DFT results

film of LiF(100) on NaLuS2(10-14) by r2SCAN+rVV10 with HSE06 band edges => VBM of LiF relative to NaLuS2 -4.92 eV, CBM of LiF relative to NaLuS2 3.68 eV
film of LiF(100) on MgSe2(100) by r2SCAN+rVV10 with HSE06 band edges => VBM of LiF relative to MgSe2 -5.19 eV, CBM of LiF relative to MgSe2 4.00 eV
film of KH(100) on Bi2Al4O9(001) by r2SCAN+rVV10 with HSE06 band edges => VBM of KH relative to Bi2Al4O9 0.751 eV, CBM of KH relative to Bi2Al4O9 1.40 eV
film of InGaSb2(100) [zincblende (110)] on AlInP2(112) [zincblende (110)] by r2SCAN+rVV10 with HSE06 band edges => VBM of InGaSb2 relative to AlInP2 0.727 eV, CBM of InGaSb2 relative to AlInP2 -1.35 eV
film of MgO(100) on MgS(100) by r2SCAN+rVV10 with HSE06 band edges => VBM of MgO relative to MgS -0.972 eV, CBM of MgO relative to MgS 1.89 eV
film of CuBr(110) on CuInSe2(110) by r2SCAN+rVV10 with HSE06 band edges => VBM of CuBr relative to CuInSe2 -0.230 eV, CBM of CuBr relative to CuInSe2 1.22 eV
film of MgWO4(010) on MgNb2O6(010) by r2SCAN+rVV10 with HSE06 band edges => VBM of MgWO4 relative to MgNb2O6 -0.406 eV, CBM of MgWO4 relative to MgNb2O6 -0.775 eV
film of CuGaTe2(110) on CuInTe2(110) by r2SCAN+rVV10 with HSE06 band edges => VBM of CuGaTe2 relative to CuInTe2 0.0549 eV, CBM of CuGaTe2 relative to CuInTe2 0.423 eV
Fm-3m BaF2(110) on C2/m AlNbO4(110), fit 2 by r2SCAN+rVV10 with HSE06 band edges => VBM of BaF2 relative to AlNbO4 -1.51 eV, CBM of BaF2 relative to AlNbO4 2.21 eV
film of NaCl(100) on AlNbO4(001) by r2SCAN+rVV10 with HSE06 band edges => VBM of NaCl relative to AlNbO4 0.623 eV, CBM of NaCl relative to AlNbO4 2.19 eV
film of MgS(100) on GaAs(100) by r2SCAN+rVV10 with HSE06 band edges => VBM of MgS relative to GaAs -2.19 eV, CBM of MgS relative to GaAs 0.343 eV
film of Ba3V2O8(01-12) on BaMg2Bi2(10-11) by r2SCAN+rVV10 with HSE06 band edges => VBM of Ba3V2O8 relative to BaMg2Bi2 -4.73 eV, CBM of Ba3V2O8 relative to BaMg2Bi2 0.0410 eV
film of ZrSiO4(110) on Ca2SnO4(010), lattice match 2 by r2SCAN+rVV10 with HSE06 band edges => VBM of ZrSiO4 relative to Ca2SnO4 -1.43 eV, CBM of ZrSiO4 relative to Ca2SnO4 0.589 eV
film of MgCl2(0001) on hexagonal BN(0001) by r2SCAN+rVV10 with HSE06 band edges => VBM of MgCl2 relative to BN -2.30 eV, CBM of MgCl2 relative to BN -0.818 eV
film of MgO(100) on BAs(100) by r2SCAN+rVV10 with HSE06 band edges => VBM of MgO relative to BAs -3.98 eV, CBM of MgO relative to BAs 0.963 eV
R-3m CdCl2(0001) on I-42d ZnCN2(110) by r2SCAN+rVV10 with HSE06 band edges => VBM of CdCl2 relative to ZnCN2 -1.64 eV, CBM of CdCl2 relative to ZnCN2 -1.70 eV
film of TiO2(110) (P42/mnm) on hexagonal BN(0001) by r2SCAN+rVV10 with HSE06 band edges => VBM of TiO2 relative to BN -1.45 eV, CBM of TiO2 relative to BN -3.59 eV
film of CaF2(110) on GdScO3(100) by r2SCAN+rVV10 with HSE06 band edges (remark: 4f levels left out) => VBM of CaF2 relative to GdScO3 -3.24 eV, CBM of CaF2 relative to GdScO3 -0.0285 eV
film of BaO(100) on cubic BN(100) by r2SCAN+rVV10 with HSE06 band edges => VBM of BaO relative to BN -1.29 eV, CBM of BaO relative to BN -3.86 eV
film of cubic ZrO2(110) on Ca2Nb2O7(110) by r2SCAN+rVV10 with HSE06 band edges => VBM of ZrO2 relative to Ca2Nb2O7 -0.748 eV, CBM of ZrO2 relative to Ca2Nb2O7 1.32 eV
Pnnm PtO2(010) on Fd-3m Si(110) by r2SCAN+rVV10 with HSE06 band edges => VBM of PtO2 relative to Si -0.256 eV, CBM of PtO2 relative to Si 0.741 eV
film of hexagonal GaN(11-20) on ZnGa2S4(100) by r2SCAN+rVV10 with HSE06 band edges => VBM of GaN relative to ZnGa2S4 1.96 eV, CBM of GaN relative to ZnGa2S4 1.59 eV
film of AlGaN2(110) [wurtzite (10-10)] on Cu2HgSiS4(110), lattice match 2 by r2SCAN+rVV10 with HSE06 band edges => VBM of AlGaN2 relative to Cu2HgSiS4 -0.997 eV, CBM of AlGaN2 relative to Cu2HgSiS4 1.75 eV
R-3 CaSnF6(01-12) on 4H SiC(10-10) by r2SCAN+rVV10 with HSE06 band edges => VBM of CaSnF6 relative to SiC -4.65 eV, CBM of CaSnF6 relative to SiC 0.180 eV